| formula | symmetry | theory | bulk modulus [GPa] | lab value |
|---|---|---|---|---|
| Ir | - | LAK | 323 | bulk modulus = 358 GPa (fcc) |
| GaAl3B2N6 | P3m1 | PET-MAD-S 1.6 (machine-learned potential) | 234 | - |
| Pb2TiSnO6 | Fm-3m | SevenNet-l3i5 (machine-learned potential) | 161 | - |
| InBNAs | R3m | PET-OMat-S (machine-learned potential) | 110 | - |